Relaxed structures from a DFT study of these cases:
- an O vacancy with added NH near the interface of monoclinic HfO2(001) on amorphous SiO2
- an O vacancy near the interface of monoclinic HfO2(001) on amorphous SiO2

They can include metastable forms and reference structures, such as a clean host or a free molecule. Learned potentials proposed many of the starting structures, and made any amorphous part.

A periodic cell (HHf50NO177Si39, charge +6), relaxed in HSE06:
268
Lattice="11.4649 0 0 0.1224 11.5557 0 0 0 26.6217" pbc="T T T"
O 0.545 4.061 0.009
O 10.494 1.82 0.063
O 2.905 8.617 0.074
O 7.951 8.838 0.087
O 3.442 11.295 0.096
O 1.219 6.723 0.196
O 6.096 4.117 0.265
O 2.789 2.264 0.488
O 9.654 5.265 0.535
O 0.612 9.287 0.472
O 7.448 0.237 0.608
Hf 5.689 11.365 0.559
O 5.506 6.958 0.743
Hf 3.587 6.748 0.827
Hf 10.015 8.993 0.9
Hf 0.788 2.216 1.147
Hf 7.72 4.49 1.154
Hf 9.131 0.771 1.332
Hf 4.679 3.159 1.309
Hf 0.137 5.571 1.512
Hf 2.402 10.064 1.514
Hf 6.831 8.006 1.623
O 3.585 4.893 1.748
O 1.199 0.289 1.788
O 8.274 2.68 1.773
O 5.805 9.711 1.869
O 10.652 7.349 2.005
O 5.453 1.458 2.365
O 7.753 6.154 2.436
O 10.131 10.684 2.404
O 0.902 3.76 2.506
O 3.273 8.328 2.585
O 10.822 1.733 2.706
O 8.616 8.661 2.697
O 6.291 4.034 2.775
O 3.815 10.928 2.827
O 1.623 6.249 2.856
O 3.482 2.805 3.194
O 10.328 5.095 3.215
O 8.137 0.537 3.255
O 1.221 9.691 3.271
O 5.894 7.562 3.486
Hf 7.113 2.26 3.559
Hf 2.61 4.592 3.615
Hf 9.497 6.935 3.622
Hf 0.323 11.512 3.58
Hf 4.818 9.307 3.704
Hf 3.95 1.031 3.969
Hf 8.666 10.289 4.029
Hf 10.857 3.328 4.063
Hf 6.309 5.669 4.085
Hf 1.763 7.9 4.091
O 6.652 10.021 4.441
O 1.924 0.708 4.461
O 8.846 3.002 4.47
O 4.311 5.362 4.483
O 11.22 7.528 4.597
O 5.834 1.26 5.028
O 1.277 3.584 5.097
O 8.192 5.89 5.097
O 10.54 10.494 5.082
O 3.635 8.186 5.205
O 11.13 1.429 5.324
O 6.563 3.721 5.324
O 2.044 6.029 5.426
O 8.926 8.346 5.353
O 4.362 10.636 5.41
O 3.567 2.039 5.881
O 10.475 4.377 5.928
O 8.281 11.292 5.912
O 1.374 8.951 5.996
O 5.961 6.55 6.067
Hf 1.579 1.697 6.209
Hf 8.473 4.014 6.197
Hf 6.292 10.951 6.213
Hf 3.94 6.328 6.293
Hf 10.846 8.614 6.269
Hf 9.909 0.395 6.649
Hf 5.312 2.686 6.612
Hf 0.73 5.047 6.692
Hf 7.706 7.328 6.689
Hf 3.124 9.6 6.762
O 8.988 2.222 7.133
O 6.693 9.091 7.093
O 4.359 4.477 7.158
O 2.188 11.413 7.177
O 11.291 6.838 7.271
O 6.176 1.027 7.67
O 1.587 3.373 7.723
O 10.908 10.251 7.732
O 8.544 5.638 7.759
O 6.995 3.562 7.884
O 4.009 7.905 7.864
O 0.1 1.259 7.951
O 2.433 5.901 8.014
O 9.329 8.199 8.009
O 4.763 10.482 8.03
O 8.843 0.076 8.493
O 4.168 2.311 8.525
O 11.067 4.699 8.659
O 2.032 9.222 8.738
Hf 7.88 1.82 8.793
Hf 3.249 4.1 8.82
O 6.611 6.989 8.774
Hf 5.729 8.796 8.861
Hf 1.078 11.044 8.858
Hf 10.186 6.509 8.97
Hf 7.049 5.089 9.203
Hf 4.63 0.554 9.264
Hf 0.034 2.855 9.291
Hf 9.423 9.838 9.291
Hf 2.491 7.374 9.387
O 7.463 9.655 9.638
O 2.678 0.067 9.896
O 9.549 2.465 9.883
O 5.075 4.759 9.858
O 0.482 7.169 9.975
O 6.479 0.8 10.264
O 1.948 2.979 10.298
O 11.329 10.035 10.426
O 0.351 0.972 10.53
O 7.235 3.257 10.475
O 2.661 5.379 10.543
O 8.641 5.441 10.505
O 4.184 7.533 10.707
O 9.535 7.873 10.706
O 5.294 9.858 10.699
O 9.042 11.091 11.044
O 4.249 1.495 11.157
O 11.202 3.797 11.282
Hf 2.236 1.339 11.395
Hf 9.132 3.69 11.538
Hf 7.145 10.681 11.456
Hf 4.541 5.615 11.564
Hf 11.313 8.268 11.638
Hf 6.093 2.222 11.794
Hf 10.578 0.139 11.893
Hf 1.498 4.462 11.998
O 2.571 9.938 11.951
O 6.241 6.572 12.064
Hf 5.372 8.517 12.234
O 7.404 8.835 12.29
Hf 8.341 6.991 12.397
O 1.621 7.686 12.36
O 4.88 3.765 12.565
O 7.242 0.775 12.841
O 10.604 9.858 12.826
O 9.67 1.704 12.89
O 2.479 2.851 12.895
N 3.018 10.028 12.943
O 0.944 0.466 13.043
O 7.62 3.15 12.985
O 9.358 5.075 13.022
O 3.088 5.687 13.079
O 5.566 10.506 13.11
O 10.403 7.243 13.182
O 0.526 5.245 13.453
O 3.899 8.126 13.496
Si 2.571 7.159 13.566
H 10.107 9.651 13.632
O 4.74 1.494 13.656
Si 8.24 1.813 13.698
Si 3.939 2.944 13.655
Si 10.548 5.745 13.937
O 8.097 7.096 14.328
O 1.51 9.847 14.309
Si 5.264 11.541 14.337
Si 0.904 11.383 14.558
O 1.969 7.395 15.047
O 10.833 11.215 15.048
O 3.782 3.55 15.07
O 4 10.985 15.112
O 8.175 1.807 15.293
O 6.273 0.241 15.405
O 9.056 9.284 15.388
O 10.434 5.42 15.489
O 1.667 0.474 15.717
Si 1.545 8.827 15.665
Si 8.316 7.834 15.759
O 11.493 8.912 16.132
Si 10.312 10.021 16.104
Si 6.885 1.451 16.308
O 5.913 2.748 16.351
O 6.878 8.015 16.398
Si 3.013 11.138 16.387
Si 4.546 3.628 16.521
O 4.754 5.2 16.72
O 2.504 9.618 16.687
O 9.209 7.08 16.875
Si 10.355 5.946 17.059
O 0.304 6.611 17.441
O 3.496 2.997 17.539
O 10.028 10.62 17.52
O 3.526 0.371 17.596
O 4.676 7.757 17.591
O 7.173 0.875 17.764
Si 6.162 8.39 17.805
Si 4.283 6.211 17.918
O 6.373 9.979 17.872
O 2.711 6.096 18.143
O 10.06 4.833 18.205
Si 3.096 1.721 18.442
O 1.521 1.618 18.699
Si 1.276 6.479 18.746
Si 6.999 11.157 18.792
O 5.114 5.689 19.183
O 6.742 7.738 19.169
Si 10.001 10.736 19.156
O 10.697 0.496 19.532
O 1.343 7.876 19.517
O 8.418 10.806 19.489
Si 10.77 4.494 19.683
O 0.685 5.335 19.701
O 3.984 1.806 19.753
O 10.742 9.471 19.827
Si 0.404 1.54 19.889
O 11.127 2.954 19.904
O 5.848 11.394 19.872
Si 6.236 6.464 20.045
O 7.473 5.497 20.329
Si 0.719 9.022 20.448
O 1.782 10.249 20.447
Si 4.8 0.824 20.747
O 9.861 4.904 20.944
O 1.178 1.101 21.257
O 5.505 6.829 21.45
O 5.89 1.695 21.533
O 3.649 0.059 21.612
Si 8.389 5.01 21.568
Si 2.169 11.315 21.622
O 5.294 4.189 21.93
O 0.533 8.533 21.985
O 7.811 3.58 22.128
Si 6.309 3.002 22.355
Si 5.064 5.685 22.506
O 8.34 6.141 22.749
O 3.559 5.771 23.024
O 1.676 10.64 23.035
Si 0.745 9.329 23.374
O 5.987 5.81 23.835
O 6.083 2.497 23.896
Si 7.389 6.545 24
O 10.777 9.75 23.98
O 7.15 8.115 24.249
O 10.147 0.665 24.296
O 1.689 4.714 24.313
O 11.27 2.95 24.368
Si 3.222 5.135 24.471
O 8.28 10.402 24.48
O 3.545 1.368 24.555
O 1.359 8.386 24.55
O 10.673 5.447 24.74
Si 4.807 2.398 24.845
Si 9.81 10.742 24.768
O 4.086 3.829 24.915
Si 0.332 4.334 25.007
Si 11.102 1.587 25.155
Si 7.293 9.374 25.241
O 8.1 5.971 25.368
O 3.487 6.182 25.632
O 1.13 1.063 25.691
O 5.946 10.136 25.673
Si 9.664 6.155 25.761
Si 2.775 1.058 25.94
O 10.139 7.657 26.019
Si 1.408 8.196 26.138
O 5.199 1.78 26.334
O 9.965 10.758 26.408
